DFT-PBEsol gives Fe migration by the vacancy mechanism in wurtzite AlN in P63mc (path: the lowest for long-range travel within one plane, on Al's site, paired with a vacancy of Al, charge -3) (remark: a rival form or path lies close; the supercell may bias an open shell's anisotropy; not checked against measurements) a lowest principal value of the saddle's elastic dipole less the ground state's orientation average (positive if it expands the crystal) of -14.4 eV, a middle principal value of the saddle's elastic dipole less the ground state's orientation average (positive if it expands the crystal) of -2.2 eV and a highest principal value of the saddle's elastic dipole less the ground state's orientation average (positive if it expands the crystal) of 3.3 eV.
r2SCAN-D4/SMD//B3LYP-D4 gives bond-breaking attack by aqueous H2O2, whose O–O bond stays intact, on the Ti–O bond of the Ti-silicate model cluster Ti(OH)3–OSi(OH)3 (plus 3 explicit H2O, etchant conc. 1 M, route beginning with attachment of the incoming group to the metal) (remark: this method missed its lab check; a lower path may exist; the metal has fewer neighbors than in many solids, so may react far more easily than its film; the metal may hold too few waters; ωB97M-V's barriers on metals are below measured ones; forms with a further bridge, which can be much lower, were left out) a Gibbs energy barrier at 25 °C (largest rise from the reactants or any minimum reached first) of 41.2 kJ/mol and a log10 of the Eyring rate per bond in s⁻¹ (25 °C, 1 mol/L of etchant) of 5.6.
LAK on r2SCAN+rVV10 geometries gives Se-site-doped 2H-MoSe2 (P63/mmc) with an atomic ratio Cl/(Se + Cl) of 2.08% (6.7×10²⁰ cm⁻³) (bulk layered structure, periodically repeated neutral impurities, r2SCAN+rVV10 lattice of the pure host, spin-orbit coupling not included) (remark: not checked against measurements) a shift of the valence band edge on doping (aligned at the host's cores) of -0.025 eV, a spectral weight kept by the valence band edge of 99 %, a share of the valence band edge on Cl of 0.2 %, a shift of the conduction band edge on doping (aligned at the host's cores) of -0.052 eV, a spectral weight kept by the conduction band edge of 93 % and a share of the conduction band edge on Cl of 1.4 %.
r2SCAN+rVV10 predicts that Sr3Ti2O7 in the Ruddlesden-Popper structure ((001) layer biaxially strained by -0.5%, I4/mmm space group) (remark: not checked against measurements) has an effective coordination number of Ti of 6, a largest displacement of Ti from its ideal site of 0.04 Å and a largest displacement of O from its ideal site of 0.05 Å.